Simulation summary

InGaZnO4 (P2/m), Zn on In's site, Ga and Zn ordered in rows, charge 0, spin 1/2, on the In site with 6 O at a mean 2.19 Å, about C2h symmetry by DD-PBE0 on HSE06 geometries -> net spin on all the Ga atoms 0.00 electrons, net spin on all the In atoms -0.01 electrons, net spin on all the O atoms 0.90 electrons, net spin on all the Zn atoms 0.12 electrons
beta-Ga<sub>2</sub>O<sub>3</sub> (C2/m), interstitial O, defect charge +1, electron spin 1/2, point symmetry ~C1 by DD-PBE0 on HSE06 geometries -> net spin on all the Ga atoms -0.01 electrons, net spin on all the O atoms 1.01 electrons